Computed values

| Crystal | Symmetry | System | lab value | Functional | Remark | Result |
|---|---|---|---|---|---|---|
| RbBS2 | R-3c | element: S, hole: whole | - | r²SCAN, with a whole hole | - | first inflection point of the S K-edge with a full core hole 2470.4 eV; S K-edge first-peak energy with a full core hole 2474.0 eV; σ_abs at the first S K-edge XAS peak (FCH) 0.167 Mb; energy of the strongest S K-edge peak (full core hole) 2474.0 eV |
| SrAg | Cmcm | - | - | r²SCAN, harmonic | - | minimum optical phonon frequency at q = 0 (r2SCAN, imaginary given as negative) 75 cm⁻¹; r2SCAN wavenumber of the highest optical mode at Γ excluding the non-analytical term 122 cm⁻¹; lowest phonon frequency at cell-doubling wave vectors from r2SCAN (negative values denote imaginary modes) 39 cm⁻¹; largest imaginary phonon frequency (r2SCAN, given as negative, 0 if none) 0 cm⁻¹; phonon cutoff frequency from r2SCAN 123 cm⁻¹; first moment of the normalized r2SCAN phonon density of states 83 cm⁻¹ |
| YWN₃ | C2/c | - | - | hybrid DFT (HSE06) | - | calculated smallest direct gap 3.54 eV; calculated band gap with SOC 3.36 eV |
| SbSiTe3 | R-3 | - | - | hybrid DFT (HSE06) | - | enthalpy of formation -0.15 eV atom⁻¹ |
| α-PbO2-type zinc fluoride | - | - | ZnF2 (P42/mnm): cohesive energy = 244.8 kcal/mol (experimental atomization energy per formula unit); ZnF2 (tetragonal, P42/mnm): density = 4.9 g/cm³ | DFT (r2SCAN) | - | theoretical density 5.05 g/cm^3; energy relative to competing phases -2556 meV/atom; E_coh 3.66 eV atom⁻¹ |
| Ru₃AlSi₂ | P4/mmm | - | - | DFT (r2SCAN) | - | magnetization M 0.00 μB per atom |
| Cu₂CdSiSeS₃ | Cm | - | - | strained cells' levels (r²SCAN, without spin-orbit coupling) | - | electron DP constant 6.0 eV |
| Na2GeO3 | Cmc21 | - | - | hybrid DFT (HSE06) | - | calculated E_g 4.90 eV |
| CaNiIn₄ | Cmcm | - | - | DFT (r2SCAN) | - | middle principal plasma frequency normalised by the highest 0.82; solar absorptance of a flat surface 32 %; T_vis (daylight, 200 nm thick film) 0.00 %; −ε′/ε″ (555 nm) 0.51; reflectivity R(λ = 555 nm) 64 %; polarization-dependent reflectance difference (555 nm) 6 points |
| BaRhSn₄ | Cmcm | (041) surface | - | DFT (r2SCAN) | - | work function 3.66 eV |
| Ti2Re | P-3m1 | (0001) surface | - | DFT (r2SCAN) | - | E_surf 2.37 J m-2 |
| La₂Ir₂Ge | C2/c | - | - | DFT (r2SCAN) | - | cell volume per atom 22.1 Å3/atom |
| Sc7Ir2Te2 | Imm2 | - | - | DFT (r2SCAN) | - | cell volume per atom 22.1 Å3/atom |
| CuHg₂GaS₄ | I-42m | - | - | DFT (r2SCAN) | - | enthalpy of formation -0.44 eV atom⁻¹ |
| wurtzite-derived Zn₃MoN₄ | - | - | - | DFT (r2SCAN) | - | lattice contribution to the thermal conductivity along a at room temperature (Boltzmann transport, r2SCAN functional) 30.37 W m⁻¹ K⁻¹; component of the lattice thermal conductivity tensor along b at room temperature (DFT-r2SCAN, BTE) 28.99 W m⁻¹ K⁻¹; c-axis κ_lat at room temperature from first-principles Boltzmann transport (r²SCAN) 35.11 W m⁻¹ K⁻¹; MFP below which phonons contribute 50% of κ_lat at room temperature (r²SCAN, BTE) 221.2 nm; lattice contribution to the thermal conductivity at room temperature (directional average, single isotope per element, r2SCAN + BTE) 33.86 W m⁻¹ K⁻¹; 4-phonon to total scattering rate ratio for heat-carrying modes (phonon BTE, r2SCAN, 300 K) 6.6 % |
| Ag6Au3In | P21/m | - | - | DFT (r2SCAN) | - | magnetization M 0.00 μB per atom |
| dysprosium orthoferrite | Pm-3m | (211) surface | - | r²SCAN+U | perhaps lowered by a distortion | E_surf 1.46 J m-2 |
| SmInS₃ | Pmc2₁ | - | SmInS3 (orthorhombic, Pbam): density = 5.04 g/cm³ (X-ray density) | r²SCAN+rVV10 | - | theoretical density 5.21 g/cm^3; energy relative to competing phases 22 meV/atom |
| Ti₂Ge | I4/mcm | - | - | phonons alone in r²SCAN, at 300 K | - | mean free path of conduction electrons at room temperature with the r2SCAN meta-GGA 7.3 nm |
| GdRuGa₃ | Pm-3m | (320) surface | - | r²SCAN+rVV10 | - | E_surf 1.73 J m-2 |
| Ag₂CuSbTe₄ | I-42m | - | - | DFT (r2SCAN) | - | enthalpy of formation -0.05 eV atom⁻¹ |
| tetragonal CuRh₂O₄ | - | - | - | DFT (r2SCAN) | - | bulk elastic modulus 176 GPa |
| Ca10As4O3 | I4/mmm | - | - | r²SCAN+rVV10 | - | magnetization M 0.00 μB per atom |
| NaMg₉Al₃ | C2/m | - | - | r²SCAN, with independent particles | - | film extinction coefficient at 365 nm 3.31; film n at 365 nm 0.56 |